Crystal, Symmetry, System, Method, Remark, Result
(001) PdAg2 surface, "Pnma, #62", 18.1 Å thick layer, PBEsol, -, surface energy 1.27 J/m2
Ti3Si, Pm-3n, "neutral Si vacancy, 32-atom cell", r²SCAN, -, density of states within about 0.4 eV of the Fermi level 1.343 states/eV per atom
Fe7Rh, Im-3m, "neutral Fe-on-Rh antisite, 32-atom cell, Rh-rich", LDA, doubtful: it includes the strain energy of another functional's geometry, defect formation energy 0.07 eV
ScVO4, "P2/c, #13", "neutral vanadium-on-Sc antisite, 48-atom supercell, referenced to the pure elements", mBEEF, doubtful: it includes the strain energy of another functional's geometry, defect formation energy 3.26 eV
H3OBr, R3m, "sheet, 3 layers", r2SCAN+D3(BJ), doubtful, ionization energy 7.89 eV
YRh4Ga2Al, "R-3m, #166", "neutral Al-on-Rh antisite (14-fold site), 32-atom supercell, referenced to the pure elements", r2SCAN+SOC, doubtful: it includes the strain energy of another functional's geometry, defect formation energy 1.40 eV
Ca2MgPd3Sb4, P-4m2, "neutral Ca interstitial, 30-atom cell", r²SCAN, -, largest shift of a host atom 1.992 Å
CrIr8, "I4/mmm, #139", "Zn incorporated on the Ir sublattice (next to 1 Cr and 11 Ir), substituted fraction x = 1/24", PBEsol, -, density of states within about 0.4 eV of the Fermi level 0.893 states/eV per atom
Ti4Ge2SnPb, "P2/m, #10", -, r2SCAN+SOC, -, calculated band gap 0.00 eV
Mg5PbGe6O18, P1, middle pair, r²SCAN, -, calculated widest gap near the Fermi level 2.519 eV; calculated gap between filled and empty levels 2.519 eV
NbVC, "C2/m, #12", "neutral C-site vacancy (next to 4 Nb and 2 V), 36-atom supercell, referenced to the pure elements", MACE-MPA-0 (machine-learned potential), -, defect formation energy 1.90 eV
YbIn3, -, "(111) film, about 8 Å thick, with Ga for the outermost In", PBEsol, -, mean distance to the nearest neighbour 2.974 Å
V3S4, "P63/m, #176", "Bi incorporated on the vanadium sublattice, substituted fraction x = 1/12", PET-MAD-S 1.6 (machine-learned potential), -, substitution energy 4.88 eV
YSc6InN8, "C2/m, #12", "neutral N-site vacancy (next to 5 Sc and 1 Y), 32-atom supercell, referenced to the pure elements", r²SCAN, -, defect formation energy 4.09 eV
Pt6ZnSb, Fm-3m, "neutral Pt vacancy, 32-atom cell", r²SCAN, -, density of states within about 0.4 eV of the Fermi level 0.508 states/eV per atom
IrCoNi2Al4, "I4mm, #107", -, PET-OMat-S (machine-learned potential), -, elastic constant C44 121.8 GPa; Poisson's ratio (Hill average) 0.328; longitudinal speed of sound in a polycrystal 5.778 km/s; transverse speed of sound in a polycrystal 2.922 km/s; elastic Debye temperature 420.6 K
LaNi4B, "P-31m, #162", "P incorporated on the B sublattice, substituted fraction x = 1/6", r2SCAN+SOC, -, density of states within about 0.4 eV of the Fermi level 0.569 states/eV per atom
(100) Hf3CSb surface, "Cmcm, #63", 3.5 Å thick layer, MS0, -, density of states within about 0.2 eV of the Fermi level 0.720 states/eV per atom
BaAg3In4, "P4/mmm, #123", "Al incorporated on the In sublattice, 12.5% Al-doped", r2SCAN+SOC, -, density of states within about 0.4 eV of the Fermi level 0.449 states/eV per atom
ordered W0.8Mo0.2S2, "R3m, #160", "neutral S-site vacancy (site 6 of 10), 45-atom supercell, referenced to the pure elements", r2SCAN+D3(BJ), -, defect formation energy 3.29 eV
(010) Bi3InSe6 surface, "P21/m, #11", 6.2 Å thick layer, PBEsol, -, ionization energy 5.52 eV
ordered Mg0.5Cd0.5S0.75Se0.25, "Cm, #8", "neutral Mg interstitial, 32-atom supercell, referenced to the pure elements", LDA, doubtful: it includes the strain energy of another functional's geometry, defect formation energy 0.95 eV
Pt3Ni2CuAl6, P2/m, "Au substituting for Ni, 1 in 4", PBEsol, -, lattice constant a 5.940 Å; lattice constant b 3.109 Å; lattice constant c 9.347 Å; mean distance from the doped site to its 14 nearest neighbours 2.838 Å; change in volume per atom 2.407 %
(11-20) Y2PTe surface, "P63/mmc, #194", 8.1 Å thick layer, r²SCAN, -, surface energy 1.18 J/m2
(0001) RhZn2Ga surface, "P63/mmc, #194", 15.8 Å thick layer, r²SCAN, -, density of states within about 0.2 eV of the Fermi level 0.456 states/eV per atom
CeBr3, P63/m, "(10-10) surface, 13.8 Å film", PBEsol, -, ionization energy 4.99 eV
Ti4V2C3N3, "P3m1, #156", "O incorporated on the N sublattice (site 2 of 3), 11.1% O-doped", HSE06, -, density of states within about 0.4 eV of the Fermi level 0.281 states/eV per atom
Rh8Pt3, C2/m, -, rSCAN, -, density of states within about 0.4 eV of the Fermi level 1.481 states/eV per atom
Ta5W4Co, "P4/mmm, #123", -, SevenNet-l3i5 (machine-learned potential), -, volume 16.5 Å³/atom
ScZrRh2, "P4/mmm, #123", "Hf incorporated on the Sc sublattice, substituted fraction x = 1/8", r²SCAN, -, lattice constant a 4.647 Å; lattice constant c 3.188 Å; mean distance from the doped site to its 8 nearest neighbours 2.784 Å; change in volume per atom 0.301 %
Au3Ag7, "C2/m, #12", -, MACE-MPA-0 (machine-learned potential), -, lowest optical phonon at the zone centre (negative if imaginary) 49.46 cm⁻¹
YV6Sn6, "P6/mmm, #191", "Ga incorporated on the Sn sublattice (6-fold site), substituted fraction x = 1/18", PET-OMAD-S (machine-learned potential), -, substitution energy -0.04 eV